{"formula": "wurtzite AlN", "case": "+3% [11-20] uniaxial strain", "xc": "DFT (PBEsol)", "directional harmonic mean hole mass ⟨1/m_h*⟩⁻¹ [m₀]": 0.642, "E_strain [meV atom⁻¹]": 8.696, "uniaxial stress (+ tensile, − compressive) [GPa]": 8.782}
{"formula": "vacancy-ordered double perovskite Cs₂SnCl₆", "xc": "DFT (PBEsol)", "remark": "doubtful", "directional harmonic mean hole mass ⟨1/m_h*⟩⁻¹ [m₀]": 1.677}
{"formula": "SnSi3O8", "sg": "Immm", "xc": "DFT (PBEsol)", "directional harmonic mean hole mass ⟨1/m_h*⟩⁻¹ [m₀]": 1.311, "Hill shear modulus [GPa]": 149.4, "isotropic Young's modulus in the Voigt–Reuss–Hill (VRH) scheme [GPa]": 375.3, "frequency of the highest optical mode at Γ in the computed cell [cm^-1]": 911.7, "polycrystalline Poisson's ratio ν (Hill average)": 0.256, "polycrystalline longitudinal sound velocity [km/s]": 9.428}
{"formula": "sodium indium selenide (NaInSe₂)", "sg": "R-3m, #166", "xc": "DFT-LDA", "directional harmonic mean hole mass ⟨1/m_h*⟩⁻¹ [m₀]": 0.572}
{"formula": "indium aluminum nitride (InAl₂N₃)", "sg": "I-4m2, #119", "xc": "DFT (PBEsol)", "remark": "doubtful", "directional harmonic mean hole mass ⟨1/m_h*⟩⁻¹ [m₀]": 0.494}
{"formula": "PbS", "sg": "P63/mmc", "xc": "DFT (PBEsol)", "directional harmonic mean hole mass ⟨1/m_h*⟩⁻¹ [m₀]": 0.257, "measured": "PbS (Fm-3m): hole mass 0.1 m_e"}
{"formula": "barium zinc nitride (Ba₂ZnN₂)", "sg": "I4/mmm, #139", "xc": "DFT (PBE)", "remark": "doubtful", "directional harmonic mean hole mass ⟨1/m_h*⟩⁻¹ [m₀]": 0.685}
{"formula": "LuAsO₄", "sg": "I4₁/amd, #141", "xc": "DFT-LDA", "remark": "doubtful", "directional harmonic mean hole mass ⟨1/m_h*⟩⁻¹ [m₀]": 2.327}
{"formula": "B₂NP", "sg": "P3m1, #156", "case": "under biaxial strain of +0.75% in the (0001) plane", "xc": "GFN1-xTB (tight binding)", "directional harmonic mean hole mass ⟨1/m_h*⟩⁻¹ [m₀]": 0.366, "E_strain [meV atom⁻¹]": 1.537, "mean in-plane stress (negative in compression) [GPa]": 3.581}
{"formula": "half-Heusler TiNiSn", "case": "external pressure of 5 GPa", "xc": "MS2", "directional harmonic mean hole mass ⟨1/m_h*⟩⁻¹ [m₀]": 0.868}
{"formula": "potassium lithium telluride (KLiTe)", "sg": "P4/nmm, #129", "case": "external pressure of 4 GPa", "xc": "DFT (PBEsol)", "remark": "doubtful", "directional harmonic mean hole mass ⟨1/m_h*⟩⁻¹ [m₀]": 0.677}
{"formula": "O3-NaScO₂", "case": "under biaxial strain of +2% in the (0001) plane", "xc": "r2SCAN meta-GGA", "remark": "doubtful", "directional harmonic mean hole mass ⟨1/m_h*⟩⁻¹ [m₀]": 2.289}
{"formula": "zinc-blende InP", "sg": "F-43m", "case": "+1% biaxial strain in the (111) plane", "xc": "r2SCAN meta-GGA", "directional harmonic mean hole mass ⟨1/m_h*⟩⁻¹ [m₀]": 0.160, "E_strain [meV atom⁻¹]": 1.926, "mean in-plane stress (negative in compression) [GPa]": 1.426, "measured": "unstrained InP (F-43m): hole mass 0.64 m_e (weighted average)"}
{"formula": "Ruddlesden-Popper Sr2TiO4", "sg": "I4/mmm", "xc": "WC", "directional harmonic mean hole mass ⟨1/m_h*⟩⁻¹ [m₀]": 1.422}
{"formula": "lime (CaO)", "case": "+1.6% [111] uniaxial strain", "xc": "rev-vdW-DF2", "directional harmonic mean hole mass ⟨1/m_h*⟩⁻¹ [m₀]": 0.841, "E_strain [meV atom⁻¹]": 2.130, "uniaxial stress (+ tensile, − compressive) [GPa]": 3.072}
{"formula": "indium scandium nitride (In₂ScN₃)", "sg": "P-3m1, #164", "xc": "mBJ", "directional harmonic mean hole mass ⟨1/m_h*⟩⁻¹ [m₀]": 0.497}